Task: estimate the DFT (r2SCAN) result for a Ga atom (bonded to 5 O; 3.50 Å from the defect) at an O vacancy (charge 0; the missing O was bonded to 1 In, 1 Ga and 2 Zn; nearest metals In at 1.5 Å, Ga at 1.8 Å, Zn at 2.2 Å, Zn at 2.7 Å and Ga at 3.5 Å) in a-InGaZnO4 (cooling rate 3 K/ps) (remark: such values missed their lab check; a learned potential made the glass; includes a lasting rearrangement of the glass).
Answer: C_Q (e²qQ/h) of ⁷¹Ga -10.9 MHz and ηQ 0.42